| Compound | Case | Theory | Remark | Result |
|---|---|---|---|---|
| Fm-3m Co(110) on P3121 GeO2(10-11) | - | r2SCAN+rVV10 | this method failed a lab check: work of separation | work of separation 1.95 J/m² |
| InₓGa₁₋ₓP (x = 0.75)/HgₓZn₁₋ₓS (x = 0.3125), coherently strained to (110)-oriented Ge | - | HSE06+SOC | this method failed a lab check: barrier for electrons | electron barrier from the first layer into the second -0.481 eV |
| Hf2Cu on AlN(10-10) | - | DFT-r2SCAN | - | interface energy 1.21 J/m² |
| orthorhombic PdSi(101) on a tetragonal CoGa₃(001) substrate | - | r2SCAN+rVV10 | - | work of separation 2.67 J/m²; shortest distance across 2.28 Å; contact potential 0.16 eV |
| a-Ho₀.₉Ta₀.₁O₁.₆ on top of 4H-SiC | - | dielectric-dependent PBE0 | a learned potential made the glass; 4f levels left out | computed insulator gap 5.775 eV |
| HfH2 on ZnO(000-1) | - | DFT-r2SCAN | - | interface energy -4.24 J/m² |
| a-Ge₀.₉Al₀.₁O₁.₉₅ on top of InAs | - | DFT-r2SCAN | a learned potential made the glass; this method failed its lab check | insulator density 3.483 g/cm³; insulator's optical permittivity 2.551 |
| cubic Nb₃Sn(110) on orthorhombic Au₂O₃(010) | - | r2SCAN+rVV10 with HSE06 band edges | this method failed a lab check: a barrier's change between two metals on one substrate | electron barrier 1.41 eV; hole barrier 1.09 eV |
| HfMo2 on 6H-SiC(0001) | - | r2SCAN with HSE06 band edges | this method failed its lab check | electron barrier 0.73 eV; hole barrier 2.18 eV |
| hexagonal Sr(0001) on an orthorhombic Ni₂Si(101) substrate | - | r2SCAN+rVV10 | - | work of separation 2.29 J/m²; shortest distance across 2.70 Å; contact potential -2.19 eV |
| hexagonal AlN(11-20)/rhombohedral IrF₃(01-12) interface | - | r2SCAN+rVV10 with HSE06 band edges | - | valence offset (film less substrate) 0.04 eV; conduction offset (film less substrate) 2.45 eV |
| crystalline Ta₃HfN₄/a-HfO₂ interface, interfacial oxygen 4.5 nm⁻² | - | r2SCAN with HSE06 band edges | a learned potential made the glass; doubtful | hole barrier 3.639 eV |
| InₓAl₁₋ₓSb (x = 0.0625)/In₀.₃₇₅Ga₀.₆₂₅As₀.₁₂₅Sb₀.₈₇₅, coherently strained to (001)-oriented AlP₀.₀₆₂₅Sb₀.₉₃₇₅ | - | HSE06+SOC | - | electron barrier from the first layer into the second -0.719 eV; hole barrier from the first layer into the second -0.408 eV; computed first layer's gap 1.421 eV; computed second layer's gap 0.294 eV |
| largely disordered AlSr on amorphous HfO2 with 7 O/nm² between them | - | r2SCAN with HSE06 band edges | a learned potential made the glass; doubtful | hole barrier 4.618 eV |
| YIn₃/GaN(10-10) stack | - | DFT-r2SCAN | - | interface energy 0.64 J/m² |
| La₂Ni₃/In₂AsP(001) stack | - | DFT-r2SCAN | - | interface energy -2.22 J/m² |
| Nb/Ga₂AsSb(001) stack | - | DFT-r2SCAN | - | interface energy 0.31 J/m² |
| crystalline TaAlN2 on amorphous HfO2 with 4.5 O/nm² between them | - | DFT-r2SCAN | a learned potential made the glass; this method failed its lab check | effective work function 4.150 eV |
| monoclinic Te₂O₅(100)/tetragonal TeO₂(100) interface | - | r2SCAN+rVV10 with HSE06 band edges | - | valence offset (film less substrate) -1.02 eV; conduction offset (film less substrate) -1.81 eV |
| Fm-3m HoTe(100) on I4/mmm Rb2CaH4(001) | - | r2SCAN+rVV10 | - | shortest distance across 2.51 Å; interface dipole 2.40 eV |
| V on H-terminated diamond(110) | - | r2SCAN with HSE06 band edges | this method failed its lab check | electron barrier 4.85 eV; hole barrier 0.45 eV |
| F as an interstitial at the interface of Al(001) on Si(001) | 0.42×10¹⁴ per cm² | DFT-r2SCAN | another sort of site lies lower; the contact is strongly strained; an idealized interface; this method failed its lab check | segregation energy (from the interior of Si) -1.95 eV; segregation energy (from the interior of Al) -1.66 eV |
| orthorhombic PtSi(100) on a TaN(10-11) (P-62m) substrate | - | r2SCAN+rVV10 | - | work of separation 2.60 J/m²; shortest distance across 1.73 Å; contact potential 0.98 eV |
| crystalline HfW on amorphous ZrO2 with 2 O/nm² between them | - | DFT-r2SCAN | a learned potential made the glass | work function of the parted electrode 4.053 eV; unrelaxed work of separation 4.191 J/m² |